| Compound | Symmetry | System | Functional | Remark | Result |
|---|---|---|---|---|---|
| amorphous InGaZnO4 of low density (5.53 g/cm³) | - | O atom (bonded to 2 In and 1 Ga; 2.44 Å from the defect) at interstitial H (charge -1; as H on metal; nearest metals In at 1.8 Å, In at 2.0 Å, In at 3.3 Å, Zn at 3.4 Å and Ga at 3.4 Å) | r²SCAN | not checked against measurements; a learned potential made the glass; usually not the lowest form at this charge; without the cell's charged background, about 0.2 eV higher per unit of positive charge; with the core hole its sign may differ | initial-state contribution to the O 1s binding energy shift from the average over O atoms in the defect-free film -0.44 eV; O 1s binding energy shift without final-state effects, relative to the same atom in the absence of the defect -0.27 eV |
| alpha-quartz silicon(IV) oxide | P3$_2$21 | P$_{\mathrm{Si}}$–N$_{\mathrm{O}}$, charge -1, spin 1/2, about C1 symmetry, nucleus: O with 1 Si at 1.61 Å and 1 P at 1.65 Å, 1.65 Å from the atom with the most spin | HSE06 | this charge is never the stable one | p-orbital spin population in the atom's PAW sphere 0.007 electrons |
| gaseous Sn(NMe2)3(OiPr) | - | - | PBE0-D3(BJ) | - | Sn-N bond length (central atom to ligand) 2.014 Å; Sn-O bond length (central atom to ligand) 1.970 Å; intrinsic atomic orbital (IAO) charge of the central Sn atom 1.54 e; central-atom Sn charge from Bader charge analysis 2.24 e |
| Y5Si3H | P63/mcm | r2SCAN structure | r2SCAN+SOC | a lower, magnetic state may exist | mean Fermi velocity v$_F$ 2.95 ×10⁵ m/s |
| monoclinic gallium sesquioxide | - | Te$_{\mathrm{O}}$ defect, O site with Ga coordination number 4 and average bond distance 2.01 Å, supercell moment 0 μB for charge +6, 1 μB for charge +5, metastable atomic arrangement for charge +5 | HISS | it has rearranged away from the named sites; the same atoms are lower as another defect; one charge is never the lowest (negative U); an unsure charge correction; such values missed their lab check | E(q = +6, R$_{eq}$ of q = +5) − E(q = +6, R$_{eq}$ of q = +6) 2.16 eV |
| SiF$_2$/fluorinated m-HfO$_2$($\bar{1}$11) (18.3 F nm⁻²) | - | not dissociated, surface concentration 0.76E14 cm-2 | RPBE-D3//r2SCAN+rVV10 | not checked against measurements; the surface is metastable, as it has a lower form; a bond of the surface opens | electronic adsorption energy ΔE$_{ads}$, exothermic negative -0.43 eV |
| vacuum-separated Hf$_{0.5}$Zr$_{0.5}$O$_2$ (101) slab containing 8 cation planes and constructed from the non-centrosymmetric orthorhombic structure (space group Pca2_1) | - | polar direction c, Hf/Zr/Hf/Zr plane sequence, each surface loses 3 O and gains as many NH per 37 Å² cell | r2SCAN+rVV10 | not checked against measurements; it may have no barrier to the lower form; only metastable | average bond length d$_{avg}$ of N coordinated to 3 metal atoms at the surface with negative polarization charge 2.05 Å; ⟨q$_{Bader}$⟩ of N bound to 3 cations at the P− face -1.58 e; mean distance from NH to its 3 neighboring cations at the surface with negative polarization charge 2.27 Å; ⟨q$_{Bader}$⟩ for NH coordinated by 3 cations on the negative polar face -1.27 e; mean metal–NH$_2$ distance for NH$_2$ bonded to 1 metal atom at the negative polar face 2.06 Å; mean net charge from Bader analysis of NH$_2$ with 1 cation neighbour on the polarisation's negative face -0.62 e |
| AlN(0001), with three F for every four top Al atoms | - | surface N atom (bonded to 4 Al; 2.5 Å below the surface's top heavy atom; one of 5 alike) | r2SCAN on r2SCAN+rVV10 geometries | the slab has an unscreened polarization field | ground-state partial charge on N from Bader analysis -2.37 e; q$_{Bader}$(N) with the core hole (hole charge included) -1.74 e; spread of initial-state N 1s binding-energy shifts over like sites (maximum minus minimum) 0.11 eV |
| rhodium cluster containing 5 atoms, supported on copper(111) | - | unreacted with the surface | r2SCAN+rVV10 | this method missed its lab check; the program warned about an electronic state | energy of the heaped or upright form less the flat-lying form 0.58 eV |
| the reaction Ir(CH2CCH2)* → Ir* + CH2CCH2* on Ir(111) | - | - | rev-vdW-DF2 | - | transition-state Ir–C bond length for the bond being broken 2.68 Å; magnitude of the imaginary vibrational wavenumber at the saddle point, slab kept rigid 95 cm⁻¹; q$_{Bader}$(ads) at the TS -0.26 e; ZPE correction to the forward barrier -0.01 eV |
| perovskite GdScO3 | - | (001) film at 0% biaxial strain, space group Pnma, pseudocubic axes a ≤ b, single domain at 0 K and fixed strain | r2SCAN+rVV10 with PBEsol's Born charges and ε∞ | not checked against measurements; functionals give different space groups | smallest eigenvalue of the static dielectric tensor 21.4; middle principal value of the diagonalised static permittivity tensor 24.9; static relative permittivity ε$_r$ (maximum principal value) 27.1 |
| rock salt AlN with Ga on 50% of the cation sites | - | stress-free, one quasi-random Al24Ga24N48 cell | r²SCAN | - | a-axis lattice parameter 4.133 Å |
| trigonal yttrium oxide fluoride | - | Mo$_{\mathrm{Y}}$ defect | r²SCAN | the spin is unsure | number of unpaired electrons in the -3 charge state 2; local magnetic moment on the Mo atom in charge state +2, within its PAW sphere 0.83 Bohr magnetons; local magnetic moment on the Mo atom in charge state +1, within its PAW sphere 1.70 Bohr magnetons; local magnetic moment on the Mo atom in charge state 0, within its PAW sphere 2.54 Bohr magnetons; local magnetic moment on the Mo atom in charge state -1, within its PAW sphere 3.17 Bohr magnetons; local magnetic moment on the Mo atom in charge state -2, within its PAW sphere 2.54 Bohr magnetons |
| WOF$_4$* → WOF$_3$* + F* on W(110) | - | - | RPBE//rev-vdW-DF2 | this method puts whole depositions too far uphill | reaction energy with each species adsorbed separately -0.79 eV |
| the gas-phase ion-pair formation e⁻ + AsFBr → AsBr⁺ + F⁻ + e⁻ | - | - | ωB97M-V//ωB97X-D3(BJ) | not checked against measurements | thermochemical reaction threshold ΔE(0 K) 9.69 eV |
| Al(CH3)F2 adsorbed on Mo(110) | - | - | detailed balance with unit sticking on RPBE//rev-vdW-DF2 | the same calculation in rev-vdW-DF2 missed its lab check on binding energies; some starts fell apart, so it may be short-lived | log10 of the desorption rate constant in s⁻¹ at 200 °C 6.2; log10 of the desorption rate constant in s⁻¹ at 300 °C 8.1; log10 of the desorption rate constant in s⁻¹ at 400 °C 9.3 |
| SiF4 adsorbed on Si-terminated tetragonal WSi2(112) | - | - | rev-vdW-DF2 | - | vibrational zero-point energy change accompanying adsorption 0.02 eV; total net Bader charge summed over the adsorbate atoms -0.05 e; ΔWF on adsorption, 1.24 nm² per adsorbate -0.02 eV; highest-frequency harmonic mode of the adsorbate 983 cm⁻¹ |
| cubic scandium sesquioxide | Ia$\bar{3}$ | Si$_{\mathrm{i}}$ defect | r2SCAN with HSE06 band edges | a lower state may be missing | highest thermodynamically stable charge state 4 e; lowest stable net charge -2 e |
| gas-phase dissociation IrCp(CO)(CNMe)⁺ → IrCp(CO)⁺ + CNMe | - | CNMe: methyl isocyanide | ωB97M-V//ωB97X-D3(BJ) | not checked against measurements; far from the other functionals | dissociation energy D_0 3.28 eV |
| elementary step CNH$_2$* + * → CNH* + H* on NbSi$_2$(10$\bar{1}$2) with Si termination | - | - | RPBE//rev-vdW-DF2 | not checked against measurements; the surface itself rearranges | reaction energy with each species adsorbed separately -0.39 eV |
| gaseous In(O2CH)2 | - | name: bis(formato)indium | ωB97M-V//ωB97X-D3(BJ) | - | In 5s contribution to the orbital from which the electron is removed in vertical ionisation 43 %; In 5p contribution to the orbital from which the electron is removed in vertical ionisation 24 %; O 2p contribution to the orbital from which the electron is removed in vertical ionisation 23 %; share of the vertical-ionization hole orbital not accounted for by the isolated atoms' occupied shells 6 %; root-mean-square orbital radius r$_{rms}$ of the electron removed by vertical ionization 1.9 Å |
| C on Si's site near the interface of SiO2 on the polar faces of 4H-SiC | - | 3.2 Å into the 4H-SiC from interface 1, the Si face, (0001), of 4H-SiC against SiO2 | HISS | one site in one model; shallow levels aren't counted | stable charge state q for all Fermi levels in the 4H-SiC gap 0.00 e |
| gaseous C2F5CN | - | name: pentafluoropropionitrile | CCSD(T)//ωB97X-D3(BJ) | not checked against measurements | adiabatic electron affinity EA_ad (pronounced bond stretching in the anion) 0.27 eV; VDE at the anion's greatly elongated equilibrium geometry 2.82 eV |
| clean TiN(100) | - | N atom (bonded to 2 C and Hf, and to Ti of the surface; N-C 1.46 to 1.47 Å, N-Hf 2.29 Å, N-surface Ti 2.28 Å; one of 2 alike) of intact adsorbed HfCp(NMe2)3, adsorbed at a surface density of 0.86 × 10¹⁴ per cm² | r2SCAN ΔSCF on r2SCAN+rVV10 geometries | its lab check passed, but had no case like this; the hole is probably overscreened in this small cell | BE(N 1s) relative to the Fermi edge with single-line experimental calibration 399.17 eV; ΔBE(N 1s) vs. the substrate peak 1.95 eV; final-state contribution to the N 1s core-level shift relative to the substrate peak 1.15 eV |
| Si dangling bond (backed by three Si) near the interface of HfO2/SiO2 on Si(001) (model 2) | - | interface 1 (SiO$_2$ on the upper Si(001) face), 0.8 Å into the Si | r²SCAN | one site in one model; the same calculation in HSE06 failed its lab check | U_eff (q = 0) 0.62 eV |
| non-crystalline In–Ga–Zn oxide with [In]:[Ga]:[Zn] = 1:1:2 | - | O atom (bonded to 2 In, 1 Ga and 1 Zn; 3.53 Å from the defect) at an O vacancy holding one H (charge -1; as H on metal; the missing O was bonded to 2 In and 2 Zn; nearest metals In at 1.7 Å, Zn at 1.9 Å, Zn at 2.0 Å, Zn at 2.6 Å and Zn at 3.3 Å) | LAK on r2SCAN geometries | such values missed their lab check; a learned potential made the glass; it may ionize in a larger cell; metals trap two of the electrons, and in HSE06 such forms are almost never as stable as charge +1; includes a lasting rearrangement of the glass | oxygen-17 quadrupolar coupling C_Q -3.67 MHz |
| LaZnSn | P63/mmc | r2SCAN structure | HSE06 | - | mean Fermi velocity v$_F$ 5.14 ×10⁵ m/s |
| Al(N(CH$_3$)$_2$)2Cl* decomposition to Al(N(CH$_3$)$_2$)Cl* and N(CH$_3$)$_2$* on the Al-terminated (100) surface of RuAl | - | - | r2SCAN+rVV10//rev-vdW-DF2 | the same calculation in rev-vdW-DF2 missed its lab check | activation barrier relative to the adsorbed reactant 1.16 eV; apparent activation energy relative to the gas-phase reactant -2.21 eV |
| Ru(0001)-(2×2) with 0.25 ML of O in hcp sites | - | F atom (bonded to Ta; one of 4 alike) of intact adsorbed TaF5, adsorbed at a surface density of 0.99 × 10¹⁴ per cm² | r2SCAN+rVV10 | - | r(F-Ta) 1.89 Å; z coordinate relative to the highest non-hydrogen atom of the slab without adsorbate 1.8 Å |
| amorphous In2O3 | - | O atom (bonded to 4 In; 2.74 Å from the defect) at an O vacancy holding one H (charge -1; as H on metal; the missing O was bonded to 3 In; nearest metals In at 1.8 Å, In at 1.9 Å, In at 2.2 Å, In at 3.5 Å and In at 3.5 Å) | LAK on r2SCAN geometries | such values missed their lab check; a learned potential made the glass; it may ionize in a larger cell; metals trap two of the electrons, and in HSE06 such forms are almost never as stable as charge +1 | oxygen-17 quadrupolar coupling C_Q -2.50 MHz |
| dissociative electron ionisation of an isolated WOBr2 molecule giving neutral WBr2, O⁺ and 2 outgoing electrons | - | - | PBE0-D3(BJ)//ωB97X-D3(BJ) | not checked against measurements; a ground state's spin is unsure | thermochemical reaction threshold ΔE(0 K) 21.31 eV |
| monoclinic (P21/c) ZrO2 with Y on 6.25% of the cation sites and compensating vacancies on 1.56% of the O sites | - | clamped to the polar phase's (001) plane at -3% biaxial strain, in its own lowest orientation, one quasi-random Zr30Y2O63 cell | HSE06 on r2SCAN+rVV10 geometries | not checked against measurements | ΔE$_{HOMO}$ relative to the polar Pca2_1 film, aligned at the anions -0.13 eV; conduction band edge relative to that of the polar Pca21 film, with levels aligned at the anions 0.16 eV |